DFT results

monoclinic HfO2 in P21/c, Lu on Hf's site next to Mg on Hf's site
functional: hybrid DFT (HSE06)
remark: the host may rearrange around Lu_Hf–Mg_Hf(+2)
defect magnetic moment μ in the q = +2 state: 3 μ_B